{"compound": "tetragonal RbLi2F3", "space_group": "#139", "method": "MS1", "theoretical E_gap [eV]": 8.08}
{"compound": "orthorhombic RuPtCuAl", "space_group": "#47", "method": "DFT (r2SCAN)", "mean density of states in a window of roughly ±0.2 eV centred on EF [states/eV per atom]": 0.742, "mean carrier speed at the Fermi energy [10⁵ m/s]": 3.197}
{"compound": "SrAl4O7", "space_group": "C2/c", "system": "+1% uniaxial strain along [010]", "measured": "unstrained SrAl4O7 (C2/c): refractive index 1.64 (at 589 nm, greatest principal value)", "method": "DFT-PBEsol", "lowest optical phonon frequency at Γ (imaginary shown as negative) [cm-1]": 96.81, "average ε∞": 2.841, "mean long-wavelength refractive index": 1.685}
{"compound": "cubic Ir7In", "space_group": "#225", "method": "rVV10", "V/N [Å^3/atom]": 15.6}